First-principles data

## platinum palladium silicide PtPdSi2 (Pmc21, orthorhombic), (010) facet, film thickness 6.0 Å
PET-OMat-S (machine-learned potential) results
surface formation energy: 1.73 J/m^2

## CaEu (P-6m2), (11-20) surface, 11.7 Å film
PBE results
magnetization M: 3.77 μB per atom

## Rh-Au-Pb compound RhAuPb4 (I422, tetragonal), (100) facet, film thickness 13.9 Å
PBEsol results
surface formation energy: 0.53 J/m^2

## HgCdSSe (R3m, rhombohedral)
LDA results
E_f: -0.39 eV per atom

## WMoS2Te2 (P-6m2), Re substituting for Mo, under -1.6% of biaxial strain in the (0001) plane (on the ordered crystal's own axes), 1 in 4
LDA results
remark: doubtful
total spin moment ms of the cell: 0.250 μB
maximum atom-resolved spin moment: 0.124 μB

## hübnerite (WMnO4), (001) facet, film thickness 10.0 Å
PBEsol results
mean distance to the closest neighbouring atom: 1.862 Å
slab thickness d between the centres of the outermost atoms: 9.470 Å
smallest interatomic separation: 1.779 Å

## CsCl-type LaMg
PBE+D3(BJ) results
electronic density of states near the Fermi level (within about 0.2 eV): 1.077 states/eV per atom
average electron speed at the Fermi level: 3.450 10⁵ m/s

## InGaO3 (R32), Zn substituting for In, 1 in 8
PBE results
total spin moment ms of the cell: 1 μB
maximum atom-resolved spin moment: 0.082 μB

## cadmium mercury sulfide CdHgS2 (Pmn21, orthorhombic)
PBE results
average volume per atom: 26.5 Å³ per atom

## Ni-Cu compound NiCu (C2/m, monoclinic)
PBEsol results
average volume per atom: 10.8 Å³ per atom

## Pt-Sn compound PtSn4 (Ccce, orthorhombic), (001) facet, film thickness 9.8 Å
LDA results
remark: doubtful: it includes the strain energy of another functional's geometry
surface formation energy: 0.91 J/m^2

## GaAl2PAs2 (Imm2, orthorhombic), (100) facet, film thickness 5.9 Å
PBE results
conduction band minimum below the vacuum level: 5.04 eV